Q: What does DD-PBE0 on HSE06 geometries give for the Au_Si–Te_Si complex in diamond cubic silicon (+1 charge state, spin-1, near-C_3v symmetry) (remark: the ground state is unsure)?
A: The combined contribution of all gold atoms to the net spin magnetisation is 0.33 electrons, the combined contribution of all silicon atoms to the net spin magnetisation is 1.65 electrons and the combined contribution of all tellurium atoms to the net spin magnetisation is 0.02 electrons.